Calculations on MnPbSc (P6₃/mmc, #194) with TM (remark: doubtful: it includes the strain energy of another functional's geometry) yield an energy of mixing from Sc2Pb and Mn2Pb in the P63/mmc structure of -118.8 meV/atom.